{"compound": "orthorhombic ordered Zr0.5Ti0.5O2", "space_group": "Cmmm", "system": "+0.8% biaxial strain in the (100) plane", "method": "LDA", "V/N [Å^3/atom]": 11.4}
{"compound": "Al2SeS", "space_group": "P3m1", "system": "+1.5% biaxial strain in the (0001) plane", "method": "PBE+D3(BJ)", "calculated Eg (direct) [eV]": 2.094}
{"compound": "Sr3HfZr2O9", "space_group": "P4/mmm", "system": "+1% uniaxial strain along [001]", "method": "revTPSS", "calculated Eg (direct) [eV]": 3.804}
{"compound": "rhombohedral perovskite lanthanum aluminate", "system": "+2.25% uniaxial strain along [11-20]", "method": "PBEsol", "E_strained − E_unstrained [meV atom⁻¹]": 4.437, "uniaxial tensile stress (negative in compression) [GPa]": 6.343}